Simulation summary

bare W(110), reaction WOCl4 → WOCl3* + Cl* at a full inhibitor layer of butanethiol (bound by BuSH → C4H9* + S* + ½ H2; 2.7 per nm²), less one molecule per cell,, 1.48 nm² cell / r2SCAN+rVV10 (remark: an unconfirmed saddle) / TS W···Cl distance, shorter reacting contact: 2.58 Å / longer reacting W–Cl bond distance at the saddle point: 2.91 Å